First-principles data

With DFT-r2SCAN, we obtain for Y2Ni2Zn [Immm] a shear elastic modulus of 34.4 GPa, a modulus of elasticity of 92.0 GPa, a Poisson's ratio (μ) of 0.34, a calculated density of 6.55 g/cm³, a bulk modulus −V(∂P/∂V) of 93.1 GPa and a universal elastic anisotropy (A_U) of 0.50.
Calculations on LaMg6Ag2 [No. 123] with DFT-r2SCAN yield an energy width ΔE of the hyperbolic window of 0.00 eV and an avg. Im ε_inter for λ from 800 to 2500 nm of 37.